Computed values

Formula & Case & Theory & Remark & Result \\
\hline
clean TiN(100) slab & surface Ti atom (bonded to 5 N, and to O of the adsorbate; 0.1 Å below the adsorbate-free surface's top heavy atom; one of 4 alike) beside intact adsorbed Mo(CO)6, adsorbed at a surface density of 0.86 × 10¹⁴ per cm² & RPBE ΔSCF on r2SCAN+rVV10 geometries & its lab check passed, but had no case like this & core-level Ti 2p3/2 binding-energy shift (relative to the substrate's own line) 0.16 eV \\
bare, unpassivated (001) surface of the C54 polymorph of TiSi2 & surface Ti atom (bonded to 7 Si, and to O of the adsorbate; 0.1 Å above the adsorbate-free surface's top heavy atom) beside intact adsorbed AlMe2(OiPr), adsorbed at a surface density of 0.64 × 10¹⁴ per cm² & RPBE ΔSCF on r2SCAN+rVV10 geometries & its lab check passed, but had no case like this; the thin slab distorts; the surface is metastable, as it has a lower form; a bond of the surface opens & core-level Ti 2p3/2 binding-energy shift (relative to the substrate's own line) 0.75 eV \\
clean anatase TiO2(101) surface & surface Ti atom (bonded to 5 O, and to Cl of the adsorbate; 0.7 Å below the adsorbate-free surface's top heavy atom; one of 3 alike) beside the adsorbed product of the step MoO2Cl* → MoO2* + Cl* (earlier: MoO2Cl2 dissociates at its bond to Cl), adsorbed at a surface density of 0.86 × 10¹⁴ per cm² & r2SCAN ΔSCF on r2SCAN+rVV10 geometries & its lab check passed, but had no case like this; the product may have lower forms; less sure for a transition metal in a compound & core-level Ti 2p3/2 binding-energy shift (relative to the substrate's own line) 0.09 eV; initial-state part of the Ti 2p3/2 shift (relative to the substrate's own line) 0.09 eV; final-state (screening) part of the Ti 2p3/2 shift (relative to the substrate's own line) 0.00 eV \\